Simulation summary

CuCo2As2O8 (space group P-1), P substituting for As, 1 in 8 by HSE → calculated gap between filled and empty levels 2.826 eV, net spin moment of the cell 28 μB, largest spin moment on one atom 2.676 μB
MgZr3 (100) (space group #59), 10.3 Å slab by HSE (remark: doubtful: it includes the strain energy of another functional's geometry) → surface energy 1.56 J/m2
Sc2HfZn6 (space group #191) by HISS → calculated band gap 0.00 eV
Bi3SbTe2 (010) (space group #15), 7.0 Å slab by GGA-PBEsol → work function 4.30 eV
Cs2Cu2Cd2Se3S (space group #8) by r²SCAN+rVV10 → hole mass (harmonic mean over directions) 1.255 m_e
Ti3In3Al2 (space group P-62m), (10-10) surface, 12.8 Å film by GGA-PBEsol → density of states within about 0.2 eV of the Fermi level 0.746 states/eV per atom
VFeGa (space group #107) by HSE → calculated band gap 0.00 eV
Mn7CdO12 (space group #204), neutral V_Mn defect (4-fold site), supercell size: 40 atoms by r²SCAN → mean outward shift of the defect site's first shell of neighbours 0.178 Å, largest shift of a host atom 0.277 Å
Ca3SnSe4 (110) (space group #123), 8.8 Å slab by HSE → calculated band gap 1.34 eV
MgZrCo (space group Cmcm), (001) surface, 11.9 Å film by rVV10 (remark: doubtful: it includes the strain energy of another functional's geometry) → surface energy 1.69 J/m2
Nb2FeB2 (space group #127) by GGA-PBEsol → lattice constant a 5.834 Å, lattice constant c 3.254 Å, density 7.893 g/cm³, mean distance to the nearest neighbour 2.146 Å, mean distance from Fe to its 4 nearest neighbours 2.366 Å
Si7GeSn6 (space group Imm2), neutral Sn vacancy (site 2 of 6), 28-atom cell, from the pure elements by HSE (remark: doubtful: it includes the strain energy of another functional's geometry) → formation energy 2.38 eV
MgZn2 (space group C2/c), (001) surface, 12.1 Å film by GGA-PBEsol → density of states within about 0.2 eV of the Fermi level 0.269 states/eV per atom
Sc10Ga3Bi3 (space group P-62m), neutral Bi interstitial, 32-atom cell, from the pure elements by SOGGA (remark: doubtful: it includes the strain energy of another functional's geometry) → formation energy -0.89 eV
ZrPdSn (space group #62) by MACE-MPA-0 (machine-learned potential) (remark: doubtful: it relaxed to a cell whose proportions differ from the given one's by over 8%) → bulk modulus 133 GPa
BiGaSnTe (space group R3m), neutral Ga-on-Bi antisite, 28-atom cell by rMS-RPBEl → density of states within about 0.4 eV of the Fermi level 0.129 states/eV per atom
Au4Ag3Sn2 (100) (space group #12), 17.5 Å slab by DFT-LDA → work function 4.60 eV
ZrSeTe (space group #186), sheet, 2-layer slab by HSE06+D3(BJ) → calculated band gap 0.29 eV
L21 UNi2In (110), 4.5 Å slab by SevenNet-0 (machine-learned potential) → surface energy 1.12 J/m2
Ta4VMo, (110) film, ~9 Å thick, outermost V replaced by Cr by GGA-PBEsol → density of states within about 0.2 eV of the Fermi level 0.971 states/eV per atom
Ba2Nb5O9 (space group #123), Au_Nb defect (5-fold site), 1/10 substitution by r²SCAN → density of states within about 0.4 eV of the Fermi level 0.122 states/eV per atom
1T-niobium diselenide (space group #164) by DFT-LDA → density of states within about 0.4 eV of the Fermi level 0.525 states/eV per atom
Sc4Zn3Al (11-20) (space group #166), 9.4 Å slab by HSE (remark: doubtful: it includes the strain energy of another functional's geometry) → surface energy 1.47 J/m2
Hf2Ge (space group #140), Be_Ge defect, with 12.5% beryllium by HISS → density of states within about 0.4 eV of the Fermi level 0.383 states/eV per atom